First-principles data

Task: estimate the HSE06 ΔSCF on r²SCAN+rVV10 geometries result for an In atom (in C2H6In; bonded to 2 C, and to Si of the surface) of the adsorbed product of the step Si-H* + InMe3 → Si-InMe2* + CH4 on hydrogen-passivated Si(100)-2×1 surface with a single H on every dimer atom (surface coverage 0.85 nm⁻²) (remark: not checked against measurements; the product may have lower forms).
Answer: BE(In 3d5/2) − BE(In 3d5/2, In bonded to 3 C in gaseous InMe3) -1.20 eV

Task: estimate the LC-ωPBE-D3(BJ)/SMD//B3LYP-D4 result for the solution-phase reaction H2O2 + In(OH)2(PH2)(H2O) → H2O + In(OH)2(OPH2)(H2O) (solvent: water) (purely implicit solvation in pure water, undissociated molecules at 1 M) (remark: checked against only a few measurements).
Answer: ΔG_rxn at 25 °C -300.1 kJ mol⁻¹

Task: estimate the ωB97M-V//ωB97X-D3(BJ) result for the gas-phase dissociative ionization e⁻ + TaF5(OMe2) → TaF4(OMe2) + F⁺ + 2 e⁻ (remark: not checked against measurements).
Answer: 0 K thermochemical threshold energy 23.71 eV

Task: estimate the r²SCAN + one-dimensional multiphonon theory with HSE06 coupling result for W replacing Hf in HfZrO4 (HZO) (Pc) (total magnetic moment 2 μB for q = -2 and 1 μB for q = -3) (remark: one charge is never the lowest (negative U); such values missed their lab check badly, and real capture can be far faster).
Answer: electron-capture cross section of the -2 charge state at 300 K, direct multiphonon process 2.7e-20 cm²

Q: What does ωB97M-V/C-PCM//B3LYP-D4 give for the aqueous oxidation of the Si-C bond of Si(OH)3-CH2SiH3 (a cluster model of SiC or SiCO) by HO2⁻ (microsolvated by 3 additional H2O, c(etchant) = 1 mol/L, oxidation in multiple steps) (remark: this method missed its lab check; the change with temperature is unreliable; probably too high, as this functional overestimates saddles with a long O-O bond)?
A: The log10 of the Eyring rate constant per bond (s⁻¹) at 80 °C and 1 M etchant is -4.8.

Task: estimate the r²SCAN on HSE06 geometries result for N on C's site next to interstitial F in 4H-SiC (P63mc) (4H polytype, charge +1, spin 1/2, on the quasi-cubic site of C, about Cs symmetry, nucleus: Si with 4 C at 1.87 to 1.88 Å, 3.94 Å from the atom with the most spin, mean of 2 alike) (remark: this charge is never the stable one).
Answer: atomic spin population (Voronoi partitioning) 0.007 electrons

Q: What does PBEsol on r²SCAN+rVV10 geometries give for a vacancy on the O sublattice at the 180° ferroelectric domain wall on (100) in polar orthorhombic (Pca2₁) ZrO2 (with the tetragonal pattern reversed and the polar layers in register, charge +2, defect at (0.25, 0.75, 0.25) of the non-polar parent's cell, 3-fold O site, one defect per 51 Å² of wall) (remark: not checked against measurements; uncorrected for its images' field, which can attract the wall)?
A: The abs(ΔE) between the two domains is 0.002 eV.

Q: What does r2SCAN give for an O atom (bonded to 2 In, 1 Ga and 1 Zn; 3.31 Å from the defect) at an O vacancy (charge 0; the missing O was bonded to 1 In and 3 Zn; nearest metals In at 1.5 Å, Zn at 1.5 Å, Zn at 2.4 Å, Zn at 2.9 Å and In at 3.5 Å) in non-crystalline In–Ga–Zn oxide with [In]:[Ga]:[Zn] = 5:1:6 (remark: such values missed their lab check; a learned potential made the glass; it may ionize in a larger cell)?
A: The NQCC C_Q for ¹⁷O is -1.39 MHz and the η (EFG) is 0.20.

Task: estimate the ωB97M-V/C-PCM//B3LYP-D4 result for aqueous-phase Si–C bond cleavage by H2O in SiF3-CH(SiH3)2 (SiC or SiCO cluster model) (associative pathway in pure water, 3 extra explicit H2O) (remark: this method missed its lab check).
Answer: ΔG‡ at 25 °C (maximum rise in G from the reactants or any prior minimum) 154.0 kJ mol⁻¹ and base-10 logarithm of the per-bond Eyring rate (s⁻¹) in neat water at 25 °C -14.2

Q: What does rev-vdW-DF2//r²SCAN+rVV10 give for the reaction Hf(MeCp)2Me(OMe) → Hf(MeCp)2(OMe)* + Me* (Hf(MeCp)2Me(OMe) = methoxo(methyl)bis(methylcyclopentadienyl)hafnium) at a full inhibitor layer of butanethiol (bound by BuSH → C4H9S* + ½ H2; 6.1 per nm²), less one molecule per cell, on Cu(111) (clean surface) (simulation cell cross-section 1.48 nm²) (remark: not checked against measurements; a product has no bond to the surface, and might desorb; a surface atom is drawn up, over an unknown barrier)?
A: The ΔEr for forming the adsorbed products from the non-interacting reactants is 1.23 eV.

Task: estimate the transition-state theory with Eckart tunneling on ωB97M-V//ωB97X-D3(BJ) result for the gas-phase ligand exchange Ru(CH3)Cp(CO)2 + AlH3 → RuHCp(CO)2 + AlH2(CH3) (remark: not checked against measurements).
Answer: log10 of the high-pressure-limit rate constant (cm³ molecule⁻¹ s⁻¹) at 100 °C -25.3, log10 of the high-pressure-limit rate constant (cm³ molecule⁻¹ s⁻¹) at 200 °C -22.8, log10 of the high-pressure-limit rate constant (cm³ molecule⁻¹ s⁻¹) at 300 °C -21.2 and log10 of the high-pressure-limit rate constant (cm³ molecule⁻¹ s⁻¹) at 400 °C -20.0

Q: What does PBEsol give for a kink in the B step (close-packed, with a triangular microfacet) on the (111) surface of Rh (Fm-3m) (unreconstructed, from the vicinal (9 11 5) surface with kinks 6.7 Å apart and terraces 7.7 Å wide, mean over the Rh atoms with 11 neighbours within 3.20 Å)?
A: The z − z_bulk (z along the outward normal of the vicinal surface) is 0.03 Å, the mean bond-length relaxation (d − d_bulk)/d_bulk is -0.2 % and the centre of the occupied d band (εd − EF) is -2.95 eV.

Q: What does r2SCAN give for Mg replacing Hf in m-hafnium oxide (total magnetic moment 1 μB for q = +1 and 0 μB for q = 0) (remark: the same atoms are lower as another defect; such values missed their lab check)?
A: The 1D effective phonon energy ħΩ, charge +1, +1/0 CCD is 24 meV, the lattice relaxation energy in charge state 0, starting from the relaxed structure of charge state +1 is 1.12 eV, the dimensionless Huang–Rhys coupling constant S for the defect relaxing in charge state 0 from its charge +1 geometry is 31, the 1D effective phonon energy ħΩ, charge 0, +1/0 CCD is 30 meV and the emission linewidth at 0 K for electron capture by the +1 charge state is 0.56 eV.

Task: estimate the DD-RSH-CAM result for N on O's site in ZnInGaO4 (R3m) (on the 3a site with 3 Ga neighbours at a mean 1.91 Å) (remark: not converged with the cell's size; the host's gap may be too wide; this method missed its lab check).
Answer: (+1/0) charge transition level above the VBM 1.05 eV and (+1/0) charge transition level below the CBM 3.42 eV

Task: estimate the ωB97M-V//ωB97X-D3(BJ) result for gaseous ZnMe2(thf) (name: dimethyl(tetrahydrofuran)zinc).
Answer: change in cation energy upon geometry optimization from the neutral structure -1.06 eV

Q: What does r2SCAN give for substitutional aluminum on an tantalum site in a-Ir45Ta55 (unweighted average over sites) (remark: not checked against measurements; a learned potential made the glass; only 2 sites gave a value)?
A: The substitutional formation energy referenced to bulk Al and bulk Ta is -0.57 eV.